Calculated properties

At the PBEsol ΔSCF on r2SCAN+rVV10 geometries level, a Ru atom (bonded to 8 C, and to 3 Ru of the surface) of intact adsorbed (benzene)(1,3-cyclohexadiene)ruthenium on clean Ru(0001) surface (surface coverage 0.99 nm⁻²) (remark: its lab check passed, but had no case like this; partly dissociated, with a bond stretched by over 18%; at best metastable, as a reacted form is lower; less sure for a transition metal in a compound) shows a core-level Ru 3d5/2 binding energy (from the Fermi level, calibrated to one measured line) of 279.98 eV and a core-level Ru 3d5/2 binding-energy shift (relative to the substrate's own line) of -0.01 eV.